Computed values

When a shorted capacitor of tetragonal (P4mm) PbTiO3 (001) between Ru(0001) electrodes (11 cation planes thick, ending in TiO2, hcp Ru strained to fit the film, abrupt single-domain model) is calculated with r2SCAN+rVV10 (remark: not checked against measurements), the algebraically smaller principal strain of the electrode made commensurate with the film (compression negative) is -2.2 % and the max. principal electrode strain for lattice matching to the film (tensile > 0) is 1.6 %.
When a short-circuited CoAl(110)/wurtzite ZnO(0001)/CoAl(110) capacitor (8 cation planes thick, CsCl-type CoAl strained to fit the film, single domain) is calculated with r2SCAN+rVV10 (remark: not checked against measurements), the algebraically smaller principal strain of the electrode made commensurate with the film (compression negative) is -0.8 % and the max. principal electrode strain for lattice matching to the film (tensile > 0) is 1.3 %.
When a polar Pca2_1 Hf0.5Zr0.5O2(001) slab between the Ti faces of two TiN(111) electrodes shorted together (8 cation planes thick, ordered alloy, at +1% biaxial strain, rock-salt TiN strained to fit the film, abrupt single-domain model, polarization counted from cubic fluorite) is calculated with r2SCAN+rVV10 (remark: not checked against measurements), the algebraically smaller principal strain of the electrode made commensurate with the film (compression negative) is 2.2 % and the max. principal electrode strain for lattice matching to the film (tensile > 0) is 2.5 %.